Calculations on Nb3Cr3C (Fd-3m) with r²SCAN yield a states at the Fermi level per eV per atom of its element (Nb 4d) of 0.16, a states at the Fermi level per eV per atom of its element (Cr 3d) of 0.21 and a states at the Fermi level per eV per atom of its element (C 2p) of 0.025.
With r²SCAN, we obtain for triclinic C12H9ClN2S (P-1, no. 2) a r2SCAN gap without the coupling of 3.07 eV.
Calculations on monoclinic MgAl6O10 (Cm, no. 8) with r²SCAN yield a gap slope with pressure of 31.0 meV/GPa, a calculated gap slope with log volume of -6.42 eV and a hydrostatic bulk modulus of 207 GPa.
With r2SCAN+rVV10, we obtain for monoclinic MnTeSe4 (C2/m, no. 12) a resistivity times mean free path along worst axis of 82.8 ×10⁻¹⁶ Ω m² and a spin polarisation of current of 83 %.
With r²SCAN, we obtain for monoclinic Y2W2Ge2C (C2/m, no. 12) a resistivity times mean free path along worst axis of 34.7 ×10⁻¹⁶ Ω m².
With r²SCAN, we obtain for orthorhombic ordered LaPd3As0.5P0.5 (Pmmn, no. 59) an interband ε2 (0.5 eV) of 40, an interband ε2 (0.75 eV) of 27, an interband ε2 (1 eV) of 27, an interband ε2 (1.25 eV) of 27, an interband ε2 (1.5 eV) of 21 and an interband ε2 (2 eV) of 15.
With r²SCAN, we obtain for monoclinic Ca4Cu5Si3 (Cm, no. 8) a volume of 18.3 Å³/atom.
With r²SCAN, we obtain for NbCrCo (Imma) an absorption of a small sphere in water (400 to 700 nm) of 9.3 μm²/μm³ and an absorption of a small sphere in water (700 to 1350 nm) of 3.3 μm²/μm³.
With r²SCAN, we obtain for tetragonal UAu2Si2 (I4/mmm, no. 139) a formation energy of -0.39 eV/atom.
Calculations on monoclinic Rb2NiPt2O6 (C2/m, no. 12) with r2SCAN+U yield a site moments (Ni) of 1.69 μB.
With r²SCAN, we obtain for tetragonal MnNiAl2 (P4/mmm, no. 123) a unscreened plasma energy of free electrons of 5.53 eV, a least unscreened plasma energy over polarisations of 5.12 eV, a lowest plasmon of 18.40 eV, a plasmonic quality −ε1/ε2 at 633 nm of 0.10, a sunlight absorbed by an opaque piece of 42 % and a daylight through a 10 nm film of 34 %.
With r²SCAN, we obtain for tetragonal LaRhAuAl2 (P4/nmm, no. 129) a plasma frequency of 3.78 eV, a rms Fermi velocity of 4.58 ×10⁵ m/s, a resistivity times mean free path of 17.9 ×10⁻¹⁶ Ω m², a lowest plasma frequency of 3.15 eV, a highest plasma frequency of 4.05 eV and a resistivity times mean free path along best axis of 15.2 ×10⁻¹⁶ Ω m².